We ran rev-vdW-DF2 on N-terminated ε-TaN(10-11) with one Ta atom 3.7 Å below the surface replaced by Mo (remark: this method missed its lab check on pure metals) and found that its ΔE_sub (Mo from Mo(s), Ta to Ta(s)) is 2.00 eV.
When substitutional Sc on the Ni site 3.8 Å below the Ni-terminated δ-Ni2Si(100) surface (c > a > b cell setting) is calculated with r2SCAN+rVV10 on rescaled rev-vdW-DF2 geometries (remark: the same calculation in rev-vdW-DF2 missed its lab check on pure metals; the clean slab may be magnetic; a whole plane shifted sideways, so it may depend on the slab's size), the ΔE for host + Sc(s) → host with Sc replacing one Ni + Ni(s, ferromagnetic) is 0.94 eV.
We ran RPBE on rescaled rev-vdW-DF2 geometries on one Mg_Si substitutional defect at 5.4 Å depth under the C49-TiSi2(021) surface with Si termination (setting with a < c < b) (remark: the same calculation in rev-vdW-DF2 missed its lab check on pure metals; the real surface would probably be partly covered by its own adatoms) and found that its ΔE_sub (Mg from Mg(s), Si to Si(s)) is 1.27 eV.
When one W atom filling a single Si vacancy 0.7 Å beneath the Si/Ti-terminated (210) facet of TiSi (axes b < c < a) is calculated with r2SCAN+rVV10 on rescaled rev-vdW-DF2 geometries (remark: the same calculation in rev-vdW-DF2 missed its lab check on pure metals), the ΔE_sub (W from W(s), Si to Si(s)) is 3.33 eV and the segregation energy E_seg with respect to the same type of site at a depth of 5.0 Å (negative if this site is favoured) is -0.09 eV.